Simulation summary

A recoiling As atom in AlAs in F-43m (bonded to 4 Al, 144-atom cell at 0 K, kicked along [0.32 -0.48 1], 26° from pointing at a bonded neighbour, on a line that passes 1.1 Å from the Al atom 2.2 Å ahead, one trajectory after a recoil of 18.8 eV) was studied in r2SCAN molecular dynamics, where its distance of the primary knock-on atom (PKA) from its initial position at 6.19 fs equals 0.43 Å, its distance of the primary knock-on atom (PKA) from its initial position at 7.87 fs equals 0.54 Å, its distance of the primary knock-on atom (PKA) from its initial position at 13.22 fs equals 0.87 Å, its distance of the primary knock-on atom (PKA) from its initial position at 19.52 fs equals 1.19 Å, its distance of the primary knock-on atom (PKA) from its initial position at 26.78 fs equals 1.50 Å and its distance of the primary knock-on atom (PKA) from its initial position at 41 fs equals 2.01 Å.
Within r2SCAN molecular dynamics, a knocked-on carbon atom in SiC in P6_3mc (4H polytype, on one of the polytype's inequivalent sites, bonded to 4 Si, 192-atom cell at 0 K, kicked about 3° off the line of one of its bonds, away from that neighbour, 68° from pointing at a bonded neighbour, 112° from the c axis, on a line that passes 1.6 Å from the Si atom 3.2 Å ahead, one trajectory after a recoil of 22.6 eV) is found to have a distance of the primary knock-on atom (PKA) from its initial position at 270.06 fs of 5.89 Å.
A knocked-on tellurium atom in Sb2Te3 (tetradymite structure, bonded to 3 Sb, 140-atom cell at 0 K, at r2SCAN+rVV10's lattice, kicked about 3° off [0001], 53° from pointing at a bonded neighbour, on a line that passes 2.3 Å from the Te atom 3.8 Å ahead, one trajectory after a recoil of 11.9 eV) was studied in r2SCAN molecular dynamics, where its distance of the primary knock-on atom (PKA) from its initial position at 7.85 fs equals 0.33 Å, its distance of the primary knock-on atom (PKA) from its initial position at 10.54 fs equals 0.44 Å, its distance of the primary knock-on atom (PKA) from its initial position at 16 fs equals 0.67 Å, its distance of the primary knock-on atom (PKA) from its initial position at 24.58 fs equals 1.00 Å, its distance of the primary knock-on atom (PKA) from its initial position at 37.08 fs equals 1.44 Å and its distance of the primary knock-on atom (PKA) from its initial position at 54.73 fs equals 2.00 Å.
Within r2SCAN molecular dynamics, a recoiling O atom in InGaZnO4 (layered, Ga/Zn-ordered structure, axes b < a < c, bonded to 3 In and 1 Zn, 182-atom cell at 0 K, kicked along [-0.12 -1 0.98], 48° from pointing at a bonded neighbour, on a line that passes 0.6 Å from the Ga atom 4.5 Å ahead, one trajectory after a recoil of 15.7 eV) (remark: may be off, as a trajectory didn't conserve energy well) is found to have a distance of the primary knock-on atom (PKA) from its initial position at 2.45 fs of 0.33 Å, a distance of the primary knock-on atom (PKA) from its initial position at 4.09 fs of 0.55 Å, a distance of the primary knock-on atom (PKA) from its initial position at 5.76 fs of 0.76 Å, a distance of the primary knock-on atom (PKA) from its initial position at 8.39 fs of 1.05 Å, a distance of the primary knock-on atom (PKA) from its initial position at 12.41 fs of 1.43 Å and a distance of the primary knock-on atom (PKA) from its initial position at 18.44 fs of 1.90 Å.
Within r2SCAN molecular dynamics, a knocked-on gallium atom in GaP in F-43m (bonded to 4 P, 144-atom cell at 0 K, kicked along [1 1 0.17], 28° from pointing at a bonded neighbour, on a line that passes 0.5 Å from the Ga atom 3.8 Å ahead, one trajectory after a recoil of 35.7 eV) is found to have a distance of the primary knock-on atom (PKA) from its initial position at 652.97 fs of 2.26 Å, a distance of the primary knock-on atom (PKA) from its initial position at 976.46 fs of 0.66 Å and a distance of the primary knock-on atom (PKA) from its initial position at 1466.91 fs of 0.33 Å.
Within r2SCAN molecular dynamics, a knocked-on boron atom in BN in F-43m (bonded to 4 N, 184-atom cell at 0 K, kicked about 3° off [100], 53° from pointing at a bonded neighbour, on a line that passes 0.2 Å from the B atom 3.6 Å ahead, one trajectory after a recoil of 35.7 eV) is found to have a distance of the primary knock-on atom (PKA) from its initial position at 22.55 fs of 2.82 Å, a distance of the primary knock-on atom (PKA) from its initial position at 34.87 fs of 2.92 Å, a distance of the primary knock-on atom (PKA) from its initial position at 51.11 fs of 3.75 Å, a distance of the primary knock-on atom (PKA) from its initial position at 77.44 fs of 3.20 Å, a distance of the primary knock-on atom (PKA) from its initial position at 115.86 fs of 3.49 Å and a distance of the primary knock-on atom (PKA) from its initial position at 172.32 fs of 3.31 Å.
Within r2SCAN molecular dynamics, a recoiling Sb atom in AlSb in F-43m (bonded to 4 Al, 144-atom cell at 0 K, kicked about 3° off [100], 52° from pointing at a bonded neighbour, on a line that passes 2.0 Å from the Al atom 4.7 Å ahead, one trajectory after a recoil of 13.1 eV) is found to have a distance of the primary knock-on atom (PKA) from its initial position at 7.68 fs of 0.35 Å, a distance of the primary knock-on atom (PKA) from its initial position at 10.2 fs of 0.46 Å, a distance of the primary knock-on atom (PKA) from its initial position at 15.37 fs of 0.68 Å, a distance of the primary knock-on atom (PKA) from its initial position at 23.57 fs of 1.02 Å, a distance of the primary knock-on atom (PKA) from its initial position at 35.59 fs of 1.46 Å and a distance of the primary knock-on atom (PKA) from its initial position at 52.68 fs of 2.01 Å.
A knocked-on sulfur atom in WS2 (2H polytype, bonded to 3 W, 150-atom cell at 0 K, at r2SCAN+rVV10's lattice, kicked along [0.8 -1 0.2 -0.14], 60° from pointing at a bonded neighbour, on a line that passes 1.4 Å from the S atom 2.8 Å ahead, one trajectory after a recoil of 14.3 eV) was studied in r2SCAN molecular dynamics, where its distance of the primary knock-on atom (PKA) from its initial position at 40.05 fs equals 2.75 Å, its distance of the primary knock-on atom (PKA) from its initial position at 58.88 fs equals 3.60 Å, its distance of the primary knock-on atom (PKA) from its initial position at 90.58 fs equals 4.14 Å, its distance of the primary knock-on atom (PKA) from its initial position at 130.73 fs equals 4.46 Å, its distance of the primary knock-on atom (PKA) from its initial position at 197.23 fs equals 5.77 Å and its distance of the primary knock-on atom (PKA) from its initial position at 296.9 fs equals 5.22 Å.